First-principles data

reconstructed bare β-Si3N4(0001), one impact of a neutral 25 eV Cl atom, projectile launched perpendicular to the surface, aimed to miss nitrogen 0.8 Å deep by 1.78 Å and silicon 1.9 Å deep by 0.46 Å, 0 K substrate, depths taken from the highest host atom, negative above it by r2SCAN molecular dynamics (remark: one trajectory, not a mean) → kinetic energy of the substrate at t = 40.2 fs 10.46 eV, kinetic energy of the substrate at t = 57.7 fs 5.96 eV, kinetic energy of the substrate at t = 140.1 fs 6.60 eV, kinetic energy of the substrate at t = 293.2 fs 3.43 eV, kinetic energy of the substrate at t = 461.6 fs 1.63 eV, kinetic energy of the substrate at t = 632.8 fs 1.04 eV